First-principles data

crystal & space group & system & functional & remark & energy of formation [eV per atom] \\
\hline
RhPdNiAl & F-43m, no. 216 & - & LDA & doubtful: it includes the strain energy of another functional's geometry & -0.5 \\
Ba2AlBiO6 & Fm-3m, no. 225 & - & r2SCAN & - & -2.5 \\
ordered InSe0.75S0.25 & Pm, no. 6 & atomically thin sheet, 1 monolayer & PET-MAD-S 1.6+D3(BJ) (machine-learned potential) & - & -0.6 \\
Sn2TiSe6 & P-31m, no. 162 & - & mBEEF & doubtful: it includes the strain energy of another functional's geometry & -0.5 \\
W6Ag & C2/m, no. 12 & - & HSE06 & doubtful: it includes the strain energy of another functional's geometry & 0.4 \\
LaTaN2O & Pbcm, no. 57 & - & vdW-DF & doubtful: it includes the strain energy of another functional's geometry & -2.3 \\
Co4Ni5Cu & Cm, no. 8 & - & HSE06 & doubtful: it includes the strain energy of another functional's geometry & 0.0 \\
Ba3SiS3O2 & Cmm2, no. 35 & - & r2SCAN+D3(BJ) & - & -2.5 \\
Ti4SiC2Sb & P-6m2, no. 187 & - & r2SCAN+SOC & doubtful: it includes the strain energy of another functional's geometry & -0.8 \\
Ru4RhPt3 & P4mm & - & LDA & doubtful: it includes the strain energy of another functional's geometry & 0.0 \\
Ta5W6Mo & Immm, no. 71 & - & HSE06 & doubtful: it includes the strain energy of another functional's geometry & -0.1 \\
Mg2Sc2Pt3 & R-3m, no. 166 & - & SevenNet-0 (machine-learned potential) & - & -1.0 \\
PbAl2ZrO6 & P-3m1 & - & r2SCAN & - & -2.7 \\
Mg3Zn2In & P4/mmm & - & r2SCAN+SOC & doubtful: it includes the strain energy of another functional's geometry & -0.1 \\
ordered Al0.5In1.5Ge2O7 & R-3m, no. 166 & - & TM & - & -1.9 \\
NbMo2S2Se4 & Cm, no. 8 & atomically thin sheet, 1 monolayer & MACE-MPA-0 (machine-learned potential) & doubtful: it includes the strain energy of another functional's geometry & -0.8 \\
BiNbO4 & C2/c & - & MS1 & doubtful: it includes the strain energy of another functional's geometry & -2.2 \\
SrLiAgO2 & P-4m2, no. 115 & - & PBEsol & - & -1.6 \\
zircon-type lutetium vanadate & - & - & r2SCAN & - & -3.3 \\
FeMnPtPd2Ni3 & Pm, no. 6 & - & HSE06 & doubtful: the cell isn't fully relaxed & -0.3 \\
SrN & C2/m & - & HSE06 & doubtful: it includes the strain energy of another functional's geometry & -0.4 \\
YSc2In3Te6 & C2/m, no. 12 & - & PET-OMAD-S (machine-learned potential) & - & -0.9 \\
scandium sesquiselenide & R-3m, no. 166 & - & LDA & doubtful: it includes the strain energy of another functional's geometry & -1.7 \\
CuAl2-type Ta2Ni & - & - & PBEsol & - & -0.3 \\